| compound | symmetry | system | theory | result |
|---|---|---|---|---|
| L12 Fe3Pt | - | Si(Fe) center, 1 in 24 | GGA-PBEsol | electronic DOS in a window of about ±0.4 eV centered on the Fermi energy 1.180 states/eV per atom; spin polarization near the Fermi level -23.74 %; maximum spin magnetic moment on a single atom 2.595 μ_B |
| (0001)-oriented Co surface | P6/mmm, No. 191 | 8.8 Å film | LDA | net magnetic moment μ 1.61 Bohr magnetons per atom |
| Sc9ZrIn2 | P4/mmm, No. 123 | Hf(Sc) center (site 1 of 4), 1 in 18 | GGA-PBEsol | electronic DOS in a window of about ±0.4 eV centered on the Fermi energy 1.352 states/eV per atom |
| La2Pt3Al4Sn | P-4m2, No. 115 | - | r2SCAN-L | electronic DOS in a window of about ±0.4 eV centered on the Fermi energy 0.584 states/eV per atom |